Computed values

Task: estimate the EAM (force field) result for intermetallic Ni3AgAl6 (P-3m1).
Answer: V/N 17 Å³/atom

Q: What does DFT-PBEsol give for a γ-molybdenum monocarbide(11-20) slab (5.8 Å film)?
A: The workfunction is 4.3 eV.
In experiments on MoC (phase not stated), the work function is 3.8 eV.

Q: What does DFT (LDA) give for an intermetallic IrCo(11-20) slab (R-3m) (9.2 Å film)?
A: The workfunction is 5.2 eV.

Q: What does MACE-MPA-0+D3(BJ) (machine-learned potential) give for Li6AsPO8 (Pm)?
A: The bulk modulus K is 77 GPa.

Q: What does DFT-PBEsol give for Ba_Rb in rubidium cesium platinum iodide (RbCsPtI6) (F-43m) (1 in 4)?
A: The a is 11.12 Å, the ⟨d⟩ from the doped site to its 12 NNs is 3.808 Å and the relative change in mean atomic volume is -2.529 %.

Task: estimate the DFT-PBEsol result for a thin film exposing the (0001) face of intermetallic RbSn3 (about 8 Å thick).
Answer: DOS near EF (about ±0.2 eV) 0.402 states/eV per atom

Task: estimate the DFT-r2SCAN result for Al2Ga2SbAs3 (Cmm2) (remark: doubtful: it includes the strain energy of another functional's geometry).
Answer: ΔE_mix vs. P-43m Al4SbAs3 and P-43m Ga4SbAs3 2.831 meV/atom

Task: estimate the DFT-r2SCAN result for Vac_Cu^× in intermetallic Co2Cu (I4/mmm) (27-atom cell).
Answer: DOS near EF (about ±0.4 eV) 0.768 states/eV per atom, DOS spin polarization near EF -63.78 %, total spin magnetic moment of the cell 32.43 μB and largest local spin magnetic moment μ_spin 1.932 μB

Q: What does DFT-PBEsol give for the (010) surface of Al3NPSb (Cm) (7.3 Å film)?
A: The surface energy γ is 0.6 J m⁻².

Q: What does PET-OMat-S (machine-learned potential) give for Tl2VCS (P-6m2)?
A: The lowest optical phonon frequency at Γ (imaginary shown as negative) is 33.68 cm-1.

Task: estimate the DFT-PBE result for palladium nickel silicide (PdNiSi2) (Pmn2_1).
Answer: DOS near EF (about ±0.2 eV) 0.308 states/eV per atom

Q: What does DFT-PBEsol give for P_Si (site 4 of 5) in silicon carbide (P3m1) (20% P)?
A: The calculated maximum bandgap in the neighbourhood of the Fermi energy is 0.958 eV and the calculated energy of the lowest unoccupied state relative to the highest occupied state is 0.000 eV.
Experimentally, undoped SiC (phase not stated) has a band gap of 2.86 eV (indirect).

Task: estimate the vdW-DF-cx result for titanium dioxide (P3_221).
Answer: calculated energy band gap 3.4 eV
In experiments on TiO2 (phase not stated), the band gap is 3.2 eV.

Q: What does DFT-r2SCAN give for P_Al^× (next to 4 As) in BAl3P2As2 (P3m1) (32-atom cell, from the pure elements) (remark: doubtful)?
A: The energy of formation is 2.8 eV.

Q: What does r2SCAN+D3(BJ) give for a two-dimensional (2D) nanosheet of Bi2Sb2Se3Te3 (Pm) (1 layer) (remark: doubtful)?
A: The IP is 5.3 eV.

Q: What does DFT-PBE give for a CdSb-type zinc monoantimonide(010) slab (11.5 Å film) (remark: doubtful: it includes the strain energy of another functional's geometry)?
A: The surface energy γ is 0.3 J m⁻².